First-principles data

- VOF3 (Pm): r²SCAN+rVV10 m*_h (∥ [10−1]) 2.1 m₀, hole effective mass along the b axis 5.9 m₀, m*_h (∥ [101]) 44 m₀
- KAuI2 (R-3m): r²SCAN+rVV10 in-plane (ab) hole effective mass 3.4 m₀, m_h* (∥ c) 0.90 m₀
- trigonal Na2TeF6 (P-31m): r2SCAN meta-GGA in-plane (ab) hole effective mass 4.3 m₀, m_h* (∥ c) 2.9 m₀
- rhombohedral cesium hexabromouranate(V) (CsUBr6) (R-3m): r²SCAN+U in-plane (ab) hole effective mass 2.8 m₀, m_h* (∥ c) 2.3 m₀
- monoclinic manganese(III) metaphosphate (MnP3O9) (Cc): r²SCAN+U hole effective mass along the b axis 4.4 m₀, effective hole mass along a direction tilted 12° from the normal to the b–c plane 5.5 m₀, valence-band hole effective mass at an angle of 12° to c 24 m₀
- monoclinic SrPuO2(TeO3)2 (C2/m): r²SCAN+rVV10 hole effective mass along the b axis 9.0 m₀, effective hole mass along a direction tilted 19° from the normal to the b–c plane 26 m₀, valence-band hole effective mass at an angle of 19° to c 42 m₀
- BaCo(CO3)F2 (P63): r²SCAN+U in-plane (ab) hole effective mass 13 m₀
- monoclinic InSeS (P2_1/c): r²SCAN+rVV10 hole eff. mass (23° from a) 0.41 m₀, effective mass of holes in a direction inclined at 15° to [101] 3.5 m₀, hole effective mass along the b axis 7.5 m₀
- monoclinic SnGeS4 (C2/m): r²SCAN+rVV10 hole effective mass along the b axis 0.42 m₀, m_h* (∥ c) 1.4 m₀, hole effective mass perpendicular to the bc plane 2.9 m₀
- cotunnite-type barium chloride: r²SCAN+rVV10 hole effective mass along the b axis 1.9 m₀, m_h* along a 2.2 m₀, m_h* (∥ c) 4.4 m₀
- trigonal PbInCrF6 (P-31c): r²SCAN+U in-plane (ab) hole effective mass 5.0 m₀, m_h* (∥ c) 3.4 m₀
- Ca2ScNbO6 (P21/c): r2SCAN meta-GGA hole effective mass at 17 degrees from the direction perpendicular to the ab plane 3.6 m₀, hole eff. mass (17° from a) 5.3 m₀, hole effective mass along the b axis 7.8 m₀
- tetragonal Ba4P2O (I4/mmm): r²SCAN+rVV10 in-plane (ab) hole effective mass 0.42 m₀, m_h* (∥ c) 1.5 m₀
- tetragonal Zn2Fe2OTe3 (P-4m2): r2SCAN meta-GGA in-plane (ab) hole effective mass 0.83 m₀
- triclinic KV(CO3)2 (P-1): r²SCAN+U effective mass of holes in a direction inclined at 3° to [1−10] 10 m₀, effective mass of holes in a direction inclined at 4° to [110] 27 m₀
- AgCrGeSe3 (Cmcm): r2SCAN meta-GGA hole effective mass along the b axis 1.2 m₀, m_h* (∥ c) 1.8 m₀, m_h* along a 2.4 m₀
- monoclinic Na3CrO4 (P2_1): r²SCAN+U hole effective mass along the b axis 4.8 m₀, effective mass of holes in a direction inclined at 4° to [101] 11 m₀
- Ba2CaAl2P4 (C2/m): r²SCAN+rVV10 valence-band hole effective mass at an angle of 7° to c 0.48 m₀, hole effective mass along the b axis 1.0 m₀, effective hole mass along a direction tilted 7° from the normal to the b–c plane 2.0 m₀
- triclinic C15H14Br2O4 (P-1): r²SCAN+rVV10 m_h* (13° from b) 11 m₀, m_h* along a 15 m₀
- monoclinic aluminum selenide (Al2Se3) (Cc): r2SCAN meta-GGA valence-band hole effective mass at an angle of 11° to c 0.60 m₀, effective hole mass along a direction tilted 11° from the normal to the b–c plane 3.7 m₀, hole effective mass along the b axis 5.1 m₀
- CsTlCdBr4 (P21/m): r²SCAN+rVV10 effective mass of holes in a direction inclined at 14° to [101] 0.92 m₀, effective mass of holes in a direction inclined at 14° to [10−1] 1.6 m₀, hole effective mass along the b axis 3.2 m₀
- tetragonal KAg2SbS4 (I-42m): r²SCAN+rVV10 in-plane (ab) hole effective mass 0.49 m₀, m_h* (∥ c) 0.99 m₀
- orthorhombic ZrSnS4 (Pmn2_1): r²SCAN+rVV10 m_h* (∥ c) 0.40 m₀, m_h* along a 2.9 m₀, hole effective mass along the b axis 5.8 m₀
- monoclinic C10H16ClNO (P2_1): r²SCAN+rVV10 m_h* along a 2.2 m₀, hole effective mass along the b axis 7.3 m₀
- tetragonal AgIn3P2Se2 (P-4m2): r²SCAN+rVV10 in-plane (ab) hole effective mass 0.58 m₀, m_h* (∥ c) 1.2 m₀
- TlZnInS3 (P21/m): r²SCAN+rVV10 m_h* along a 0.43 m₀, hole effective mass along the b axis 0.81 m₀, effective hole mass along the ab-plane normal 8.1 m₀
- hexagonal KCaLaH6 (P-6): r2SCAN meta-GGA in-plane (ab) hole effective mass 5.5 m₀, m_h* (∥ c) 0.72 m₀
- monoclinic Ba2SnS5 (P2_1/c): r²SCAN+rVV10 hole effective mass along the b axis 4.2 m₀, effective mass of holes in a direction inclined at 11° to [10−1] 6.9 m₀, effective mass of holes in a direction inclined at 8° to [101] 9.3 m₀
- monoclinic CaYAgSe3 (C2/m): r2SCAN meta-GGA hole effective mass along the b axis 0.22 m₀, valence-band hole effective mass at an angle of 2° to c 0.78 m₀, effective hole mass along a direction tilted 2° from the normal to the b–c plane 10 m₀
- triclinic C16H20MnN8O6 (P-1): r²SCAN+rVV10 hole effective mass at 19 degrees from the direction perpendicular to the ab plane 13 m₀
- monoclinic Na2Nb3Cl9 (C2/m): r2SCAN meta-GGA hole effective mass along the b axis 5.0 m₀, effective mass of holes in a direction inclined at 4° to [101] 5.6 m₀, effective mass of holes in a direction inclined at 5° to [10−1] 10 m₀
- hexagonal RbMnH3 (P6_3/mmc): r2SCAN meta-GGA in-plane (ab) hole effective mass 3.9 m₀, m_h* (∥ c) 16 m₀